Calculated properties

We ran r2SCAN+rVV10 on the reaction N-H* + SiH2(NEt2)2 → N-SiH(NEt2)2* + H2 (first ligand exchange) on NH2/NH-terminated β-Si3N4(0001) (6.0 and 6.0 nm⁻², respectively) (1.50 nm² supercell) (remark: this method missed its lab check on barriers) and found that its activation energy from the adsorbed state is 1.42 eV, its ΔE‡ relative to separated reactants is 0.70 eV, its reverse barrier from the adsorbed products is 1.72 eV and its overall kinetic barrier (largest E_later − E_earlier over all pairs of states, counting desorption) is 1.42 eV. When the reaction C2H2(g) → C2H2* (addition to dangling bonds; one C atom bonds to each site) at two top atoms that surface each other across a trough (bare Si and bare Si) on Si(110) surface with all other surface sites capped by H (1.25 nm² surface cell) is calculated with r2SCAN+rVV10 (remark: this method missed its lab check on barriers), the activation energy from the adsorbed state is 0.06 eV, the apparent activation energy (TS relative to the separated reactants) is -0.09 eV, the energy barrier of the reverse step is 2.91 eV and the overall energy barrier (largest rise from any state to a later one) is 0.06 eV. When the etch step (*O)2Si(CH3)2 + HF(g) + HF(g) → (*O)2SiF(CH3) + CH4(g) + HF(g) (HF replacing CH3, with a second HF as the proton's relay) on a-SiO2 with 4.1 Si-CH3 groups/nm² (fourfold-coordinated Si, initially 1.64/1.65 Å from its O neighbors and 1.84/1.85 Å from its C neighbors, 1.85 Å bond dissociates, 1.45 nm² simulation cell) is calculated with rev-vdW-DF2//r2SCAN+rVV10 (remark: r2SCAN+rVV10 missed its lab check on barriers; may include the release of crowding strain; one patch of a glass that a learned potential made; one site of one small amorphous model), the activation energy from the adsorbed state is 1.93 eV, the E(TS) − E(separated reactants) is 1.06 eV and the reverse barrier from the adsorbed products is 3.08 eV. We ran r2SCAN+rVV10 on the reaction Pt(MeCp)Me3 → Pt(MeCp)Me2* + Me* (dissociative adsorption) on clean Ru(0001) (1.01 nm² surface cell) (remark: this method missed its lab check on barriers; a barrierless path may exist; a lower path may exist; the path was followed in a higher electronic state) and found that its activation energy from the adsorbed state is 0.36 eV, its apparent activation energy (TS relative to the separated reactants) is -0.87 eV, its energy barrier of the reverse step is 0.33 eV and its overall energy barrier (largest rise from any state to a later one) is 0.36 eV. We ran r2SCAN+rVV10 on the reaction O-GaEt2* + H2O → O-GaEt(OH)* + C2H6 (co-reactant's ligand exchange; following O-H* + GaEt3 → O-GaEt2* + C2H6; the grafted Ga is bonded to two O of the surface) on amorphous InGaZnO4 with 6.9 OH per nm² (1.16 nm² cell) (remark: this method missed its lab check on barriers; a lower path may exist; one patch of a glass that a learned potential made; other bonds change too) and found that its activation energy from the adsorbed state is 1.25 eV. We ran HSE06-D3(BJ)//r2SCAN+rVV10 on the reaction O-H* + MoO2Br2 → O-MoOBr2(OH)* on amorphous Al2O3 with 7.2 OH per nm² (1.11 nm² cell) (remark: r2SCAN+rVV10 missed its lab check on barriers; includes a surface proton's move; one patch of a glass that a learned potential made; the slab has a lower form) and found that its activation barrier from the adsorbed state is 1.15 eV. When the reaction Ga (second layer) + Ge (top layer) → Ga (top layer) + Ge (second layer) (direct exchange between the top two layers; the two bonded atoms swap places directly, with no adatom or vacancy to help) on clean Si(001)-2×1 whose outermost atomic layer is Ge (2.36 nm² surface cell) is calculated with HSE06-D3(BJ)//r2SCAN+rVV10 (remark: not checked against measurements; its electronic state is in doubt), the activation barrier from an intermediate is 1.09 eV and the energy barrier of the reverse step is 1.43 eV. We ran optB88-vdW//r2SCAN+rVV10 on the reaction CHO2* → CHO* + O* at a full inhibitor layer of HCOOH (bound by HCOOH → CHO2* + ½ H2; 7.4 per nm²) on bare W(110) (1.48 nm² cell) (remark: r2SCAN+rVV10 missed its lab check on layers' densities and losses; a higher saddle may lie on the way) and found that its barrier height is 1.67 eV. When the reaction O-H* + Hf(NO3)4 → O-Hf(NO3)3* + HNO3 on m-ZrO2(-111) hydroxylated with 4.5 bridging OH nm⁻² (1.33 nm² supercell) is calculated with optB88-vdW//r2SCAN+rVV10 (remark: r2SCAN+rVV10 missed its lab check on barriers; a higher saddle may lie on the way; a lower path may exist; includes a rearrangement of the surface; the adsorbed molecule has a nearly broken bond; the saddle may be that of another motion), the activation barrier from the adsorbed state is 1.59 eV. We ran r2SCAN+rVV10 on the reaction O-H* + Ru(PhEt)(Et-chd) → O-Ru(Et-chd)(PhEt·H)* (Ru(PhEt)(Et-chd) = (1-ethyl-1,4-cyclohexadiene)(ethylbenzene)ruthenium) on Cu2O(100) with 5.6 bridging OH per nm² (a model of copper's native oxide) (1.43 nm² cell) (remark: this method missed its lab check on barriers; a lower path may exist; crowded by its periodic images) and found that its activation barrier from the adsorbed state is 1.62 eV. We ran HSE06-D3(BJ)//r2SCAN+rVV10 on the reaction SiH4(g) + Cl* → H* + SiH3Cl(g) (exchange with a surface group; the two bonds swap partners) at a surface Ge atom on Cl-covered Ge(111) (1.25 nm² cell) (remark: not checked against measurements) and found that its activation energy from the adsorbed state is 1.76 eV, its apparent activation energy (TS relative to the separated reactants) is 1.58 eV, its reverse barrier from the adsorbed products is 2.11 eV and its overall kinetic barrier for reaction and desorption (largest cumulative climb between any state and a later one) is 1.76 eV. When the reaction Cl* + H* → HCl(g) (recombinative desorption) at neighbouring atoms of two dimers in one row (Ge-Cl and Ge-H) on otherwise H-covered Ge(001)-2×1, with one As atom as the first atom's partner in its dimer (no H on As, 2.56 nm² cell) is calculated with rev-vdW-DF2//r2SCAN+rVV10 (remark: r2SCAN+rVV10 missed its lab check on barriers; no saddle was found), the forward activation energy is 1.85 eV.